Simulation summary

DFT (r2SCAN) gives a neutral Ga vacancy (site 3 of 3) in Ga3Al5P8 [R3m] (48-atom cell) (remark: doubtful: the moment doesn't fit the electron count, so bands are partly filled on this k-mesh) a net magnetic moment of the simulation cell (spin only) of 0.750 μ_B and a largest on-site spin moment of 0.391 μ_B. TASK gives a neutral lanthanum antisite on the calcium site in rhombohedral Ca2LaTaO6 [R-3] (simulation box of 30 atoms) a net magnetic moment of the simulation cell (spin only) of 1 μ_B and a largest on-site spin moment of 0.639 μ_B.